When Al adatom, Se side, on free-standing monolayer Janus 2H-MoSSe is calculated with dielectric-dependent range-separated hybrid r²SCAN (remark: a charge is only barely stable), the favoured charge state q for EF in the middle of the gap is 1 e, the largest stable q (signed) is 1 e and the q_min (stable charge states) is -1 e.
We ran rev-vdW-DF2 on the formation of 2 H* from surface-bound H2 on the (0001) facet of Ru with CH3 already adsorbed at an areal density of 6.9 nm⁻² (1.02 nm² cell) (remark: not checked against measurements) and found that its ΔEr (each adsorbed species calculated separately) is -0.35 eV.
When O at a subsurface interstitial site of the Co/Si-terminated CoSi2(110) surface (1.2 O atoms/nm², most stable site 2.15 to 4.3 Å deep) is calculated with rev-vdW-DF2, the signed vertical distance of O above the clean slab's top atoms is -2.20 Å, the r(O–nearest Si) is 1.69 Å, the r(O–nearest Co) is 1.87 Å and the Bader net atomic charge Q(O) is -1.55 e.
We ran collision-limit rate theory on PBE0-D3(BJ)//ωB97X-D3(BJ) on the exchange reaction AlH(CH3)Cl(g) + BH3(g) → AlH2Cl(g) + BH2CH3(g) (remark: not checked against measurements; no saddle was found, and the real rate may be far lower; the pair may be trapped as a complex) and found that its upper limit to log₁₀ k at 100 °C (high-pressure limit, k in cm³ molecule⁻¹ s⁻¹) is -9.2, its upper limit to log₁₀ k at 200 °C (high-pressure limit, k in cm³ molecule⁻¹ s⁻¹) is -9.2, its upper limit to log₁₀ k at 300 °C (high-pressure limit, k in cm³ molecule⁻¹ s⁻¹) is -9.1 and its upper limit to log₁₀ k at 400 °C (high-pressure limit, k in cm³ molecule⁻¹ s⁻¹) is -9.1.
We ran HSE06 on F on N's site with added H near the interface of Al2O3 on GaN(0001) (6.2 Å into the GaN from interface 1, the Ga face, (0001), of GaN against Al2O3) (remark: one site in one model) and found that its net spin magnetic moment in charge state +1 is 0.00 μB.
We ran HSE06 on Ni on Si's site in Si2N2O (Cmc21) (charge -1, spin 3/2, about C1 symmetry, nucleus: N with 2 Si at 1.68 Å and 1 Ni at 1.87 Å, 1.87 Å from the atom with the most spin) and found that its smallest-magnitude principal value of the ¹⁴N hyperfine tensor is 7.49 MHz, its ¹⁴N principal hyperfine coupling constant (middle by magnitude) is 10.0 MHz, its ¹⁴N hyperfine A-tensor eigenvalue with the largest absolute value is 15.2 MHz and its core polarisation term of the ¹⁴N isotropic HFCC is -2.99 MHz.
When randomly distributed substitutional Mn on Mo sites in molybdenum (Mo) (Im-3m, cubic) (12.0 per 100 lattice sites, begun with parallel moments) is calculated with PBEsol (remark: from only two cells), the estimated relative weight of Mo states in the Fermi-level PDOS is 74 % and the estimated relative weight of Mn states in the Fermi-level PDOS is 26 %.
When an oxygen-site vacancy neighboring lanthanum-site silicon (V_O–Si_La) in hexagonal lanthanum oxide (P-3m1, trigonal) (charge 0, spin 1/2, on the O site with 4 La at a mean 2.39 Å, about Cs symmetry, nucleus: O with 1 Si at 1.71 Å and 3 La at 2.57 to 2.68 Å, 4.36 Å from the atom with the most spin, mean of 2 alike) is calculated with PBEsol on HSE06 geometries (remark: this charge is never the stable one), the Fermi contact hyperfine coupling a_iso of ¹⁷O is -1.88 MHz, the ¹⁷O anisotropic HFCC A_aniso (A∥ = A_iso + 2A_aniso) is -0.21 MHz, the ¹⁷O quadrupolar coupling constant CQ is -2.74 MHz and the Voronoi spin population of the atom is 0.002 electrons.